Calculated properties

Compound	Symmetry	Case	Method	Magnetization M [Bohr magnetons per atom]
zinc vanadium selenide Zn₂VSe₄	I4̄, no. 82	+2.4% equibiaxial strain in (001)	r2SCAN	0.14
KMn2H7	Cmmm	-	PBEsol	0.58